First-principles data

Pt (Fm-3m) by DFT-PBEsol → DOS within ~0.2 eV of E_F 1.787 states/eV per atom, average band velocity magnitude at E_F 4.305 10⁵ m/s, VRH shear modulus G 67.86 GPa, VRH-averaged elastic modulus E 188.8 GPa, second-order elastic constant C11 359.9 GPa, second-order elastic constant C12 254.8 GPa [experiment: shear modulus 61 GPa (polycrystal, 291 K, pure, cast), Young's modulus 172 GPa (in tension), C11 347 GPa (cubic, single crystal, 298 K), C12 254 GPa (fcc)]
α-Ti (P6_3/mmc) by revPBE → DOS within ~0.2 eV of E_F 1.101 states/eV per atom
monoclinic Ta4Nb2N3 (C2/m) by DFT-PBEsol → DOS within ~0.2 eV of E_F 0.383 states/eV per atom
trigonal NbMo2 (P-3m1), +1.2% biaxial strain parallel to (0001) by DFT (r2SCAN) → DOS within ~0.2 eV of E_F 0.521 states/eV per atom, average of the two in-plane principal stresses (tension taken as positive) 3.665 GPa
orthorhombic MoW (Cmmm) by WC → DOS within ~0.2 eV of E_F 0.543 states/eV per atom, average band velocity magnitude at E_F 7.583 10⁵ m/s
tetragonal Na2Zn (I4/mcm) by rSCAN → DOS within ~0.2 eV of E_F 0.398 states/eV per atom
La2Ni2Ga3Al (Amm2), -3% biaxial strain in the (010) plane by DFT-PBEsol → DOS within ~0.2 eV of E_F 0.705 states/eV per atom, elastic strain energy 23.79 meV atom⁻¹, average of the two in-plane principal stresses (tension taken as positive) -6.681 GPa
tetragonal Pb2RuNbO6 (P4/mmm) by DFT-PBE → DOS within ~0.2 eV of E_F 0.281 states/eV per atom, spin polarization near E_F -50.36 %, largest local spin magnetic moment μ_spin 0.834 μ_B
Sn2O (I41/amd) by DFT-PBEsol → DOS within ~0.2 eV of E_F 0.256 states/eV per atom
RuIrNiCu (Pmm2), -1.5% uniaxial strain along [100] by DFT-PBE → DOS within ~0.2 eV of E_F 1.011 states/eV per atom, average band velocity magnitude at E_F 3.006 10⁵ m/s, elastic strain energy 3.604 meV atom⁻¹
Y2BiO2 (I4/mmm), +1.5% biaxial strain in the (001) plane, other dimensions held by DFT (LDA) (remark: doubtful) → DOS within ~0.2 eV of E_F 0.124 states/eV per atom
orthorhombic Mo5Cr2 (Fmmm), -1% biaxial strain parallel to (001) by revPBE → DOS within ~0.2 eV of E_F 0.725 states/eV per atom
tetragonal PdGe (I-4m2) by DFT-PBE → DOS within ~0.2 eV of E_F 0.510 states/eV per atom
tetragonal TiMoN (I-4m2), under biaxial strain of +1.6% in the (001) plane, other dimensions fixed by DFT-PBE → DOS within ~0.2 eV of E_F 0.641 states/eV per atom, elastic strain energy 10.57 meV atom⁻¹, average of the two in-plane principal stresses (tension taken as positive) 8.476 GPa
matlockite-type SmOCl by DFT-PBEsol → DOS within ~0.2 eV of E_F 2.390 states/eV per atom, spin polarization near E_F 100 %, largest local spin magnetic moment μ_spin 4.971 μ_B
cubic LiAg2Bi (Fm-3m), constrained to the LiAg2Sb lattice by DFT-PBEsol (remark: doubtful) → DOS within ~0.2 eV of E_F 0.159 states/eV per atom
MgC12, free-standing 2D crystal by DFT-PBEsol → DOS within ~0.2 eV of E_F 0.071 states/eV per atom
rhombohedral Ti4CN3 (R-3m), +0.75% biaxial strain parallel to (0001) by DFT (LDA) → DOS within ~0.2 eV of E_F 0.366 states/eV per atom
WC-type NbN, +1.5% biaxial strain parallel to (0001) by DFT (LDA) → DOS within ~0.2 eV of E_F 0.136 states/eV per atom, elastic strain energy 11.76 meV atom⁻¹, average of the two in-plane principal stresses (tension taken as positive) 11.34 GPa
tetragonal KVAs (P4/nmm) by DFT (r2SCAN) → DOS within ~0.2 eV of E_F 0.876 states/eV per atom
cubic RbBi2 (Fd-3m) by DFT-PBEsol (remark: doubtful) → DOS within ~0.2 eV of E_F 0.652 states/eV per atom
trigonal VWSe2Te2 (P3m1) by PBE+D3(BJ) → DOS within ~0.2 eV of E_F 0.269 states/eV per atom, spin polarization near E_F -36.48 %, largest local spin magnetic moment μ_spin 0.765 μ_B
rhombohedral CuTlF4 (R-3m) by DFT-PBE → DOS within ~0.2 eV of E_F 0.606 states/eV per atom, spin polarization near E_F -78.54 %, largest local spin magnetic moment μ_spin 0.365 μ_B
trigonal Ge2SbGaTe5 (P3m1) by WC → DOS within ~0.2 eV of E_F 0.299 states/eV per atom